formula & system & functional & remark & E$_{TS}$ relative to the separated reactants [eV] & activation barrier relative to the adsorbed state [eV] \\
\hline
pristine Cu(111) & reaction [C8H17O3P]H* + Ru(EtCp)2 → [C8H17O3P]Ru(EtCp)* + EtCpH (Ru(EtCp)2 = bis(ethylcyclopentadienyl)ruthenium) at a full inhibitor layer of octylphosphonic acid (bound by OctPO3H2 → PC8H18O3* + ½ H2; 5.4 per nm²), less one molecule per cell,, slab cell with a surface area of 1.48 nm² & optB88-vdW//r2SCAN+rVV10 & not checked against measurements; from a constrained structure, not a true saddle; the reference layer relaxed to a lower form & 6.84 & 7.49 \\